Calculated properties

When a C atom (in CH2O; bonded to 2 H and O, and to Co of the surface) of the adsorbed product of the step OMe* → H2C=O* + H* (earlier: OMe is adsorbed alone) on bare (0001)-oriented cobalt surface (adsorbed at a surface density of 1.19 × 10¹⁴ per cm²) is calculated with PBEsol ΔSCF on r2SCAN+rVV10 geometries (remark: not checked against measurements; the product may have lower forms), the core-level C 1s binding-energy shift (relative to C bonded to 3 H and O in gaseous MeOH, after adding the adsorbate-free surface's work function) is -2.69 eV.
We ran G0W0@ωB97X-D3(BJ)//ωB97X-D3(BJ) on gaseous Sb(vinyl) (name: vinylantimony) (remark: not checked against measurements) and found that its binding energy of occupied level 1, counted from the highest, with levels of like energy grouped is 8.0 eV, its binding energy of occupied level 2, counted from the highest, with levels of like energy grouped is 8.4 eV, its binding energy of occupied level 3, counted from the highest, with levels of like energy grouped is 10.1 eV, its binding energy of occupied level 4, counted from the highest, with levels of like energy grouped is 10.5 eV, its binding energy of occupied level 5, counted from the highest, with levels of like energy grouped is 10.9 eV and its binding energy of occupied level 6, counted from the highest, with levels of like energy grouped is 13.8 eV.
We ran HSE06 on r2SCAN geometries on an In atom (bonded to 5 O; to 6 O without the defect; 2.65 Å from the defect) at an O vacancy holding two H (charge +2; as one H on metal and a hydroxyl; the missing O was bonded to 3 In and 1 Zn; nearest metals Zn at 1.7 Å, In at 2.0 Å, In at 2.6 Å, In at 3.0 Å and In at 3.6 Å) in amorphous indium zinc oxide with an atomic In:Zn ratio of 1:3 (remark: such values missed their lab check, which had only other elements; a learned potential made the glass; the sign means little, as η is near 1) and found that its ¹¹⁵In C_Q is 201 MHz.
When the N–Si complex (N_O–Si_Hf) in HfZrO4 (space group Pc) (polar o-phase, (001) planes stacked Hf/Zr/Hf/Zr, q = +3, O site with 2 × d(Hf–O) of 2.04–2.13 Å and 1 × d(Zr–O) of 2.17 Å) is calculated with r2SCAN meta-GGA, the Bader partial charge q on one oxygen atom lying 3.6 Å from the defect center is -1.36 e, the Bader partial charge q on one oxygen atom lying 3.7 Å from the defect center is -1.32 e and the Bader partial charge q on one oxygen atom lying 4.0 Å from the defect center is -1.33 e.
We ran HSE06 hybrid DFT on the Al–vacancy complex (Al_Ga–Vac_O) in monoclinic Ga2O3 (O site: 3-fold Ga coordination, mean distance 1.91 Å, Ga site: 6-fold O coordination, mean distance 2.00 Å, net moment 1 μB (q = +1) and 0 μB (q = 0), metastable geometry for q = 0) (remark: one charge is never the lowest (negative U); the pair isn't bound at some charges; such values missed their lab check) and found that its reorganisation energy λ for q = +1, starting at the q = 0 equilibrium geometry is 1.80 eV, its Huang-Rhys parameter for charge state +1, from the relaxed geometry of charge state 0 is 64, its effective vibrational energy ħΩ of the charge +1 state along the +1/0 configuration coordinate is 25 meV, its reorganisation energy λ for q = 0, starting at the q = +1 equilibrium geometry is 1.27 eV, its Huang-Rhys parameter for charge state 0, from the relaxed geometry of charge state +1 is 47 and its effective vibrational energy ħΩ of the charge 0 state along the +1/0 configuration coordinate is 22 meV.
When SiCH3* on ScSi(010) (Sc/Si termination, cell with c < a < b) is calculated with rev-vdW-DF2, the shortest bond from adsorbate Si to surface Si is 2.30 Å, the shortest interfacial Si–Sc bond, adsorbate Si to surface Sc is 2.84 Å, the maximum C-H bond length within the adsorbate is 1.12 Å and the d(C–Si) in the adsorbate is 1.98 Å.
We ran LAK on r2SCAN geometries on an In atom (bonded to 5 O; 2.56 Å from the defect) at an O vacancy holding one H (charge -1; as H on metal; the missing O was bonded to 1 In and 3 Zn; nearest metals Zn at 2.2 Å, Zn at 2.2 Å, Zn at 2.2 Å, In at 2.3 Å and Zn at 2.7 Å) in amorphous indium zinc oxide with an atomic In:Zn ratio of 1:1 (remark: such values missed their lab check, which had only other elements; a learned potential made the glass; it may ionize in a larger cell; metals trap two of the electrons, and in HSE06 such forms are almost never as stable as charge +1) and found that its ¹¹⁵In C_Q is 262 MHz.
When the gas-phase oxidative addition RhCl3 + PH3 → RhH(PH2)Cl3 is calculated with PBE0-D3(BJ)//ωB97X-D3(BJ) (remark: the same calculation in ωB97M-V missed its lab check on transition metals' reaction enthalpies; a ground state's spin is unsure; a species has a lower, rearranged form; the bond is only partly broken in the product), the reaction enthalpy ΔH_r (298 K) is -42.5 kJ mol⁻¹.
When interstitial H near the interface of HfO2/SiO2 on Si(001) (2.0 Å into the amorphous HfO2 from interface 3, the second interface of SiO2 with HfO2, bonded to 1 O at charge +1, bonded to 2 Hf at charge -1) is calculated with HSE06 hybrid DFT (remark: one site in one model; its depth differs with its charge; this method missed its lab check; includes rebonding), the mass-weighted atomic displacement on charge capture or emission, ΔQ (+1/-1) is 12.6 amu^½ Å.
When gaseous Mo(PH3) (name: (phosphine)molybdenum) is calculated with ωB97M-V//ωB97X-D3(BJ) (remark: not checked against measurements; a species has a lower, rearranged form), the AEA to a weakly bound anionic complex of fragments is 0.61 eV.
We ran LAK ΔSCF on r2SCAN geometries on an In atom (neighbours O at 2.04, 2.05, 2.09, 2.10 and 2.45 Å; nearest metal Ga at 2.92 Å; 2.27 Å from the defect) at an O vacancy (charge +2; the missing O was bonded to 2 In and 1 Ga; nearest metals Ga at 1.7 Å, In at 2.1 Å, In at 2.3 Å, In at 3.2 Å and Ga at 3.3 Å) in a-In–Ga–Zn–O with cation ratio In:Ga:Zn = 3:1:1 (remark: not checked against measurements; a learned potential made the glass; without the cell's charged background, about 0.2 eV higher per unit of positive charge) and found that its In 3d binding energy relative to the average for indium in the defect-free film is 0.35 eV.
We ran DD-PBE0 on HSE06 geometries on the Ca–Sc complex (Ca_Ga–Sc_Ga) in wurtzite GaN (charge +1, spin 1, about Cs symmetry, nucleus: Ga with 4 N at 1.93 to 1.95 Å, 4.66 Å from the atom with the most spin, mean of 2 alike) (remark: the isotropic part lacks core polarization) and found that its isotropic hf interaction constant a of ⁶⁹Ga is -6.91 MHz and its axial hyperfine coupling constant b of ⁶⁹Ga (with A∥ = a + 2b) is 1.70 MHz.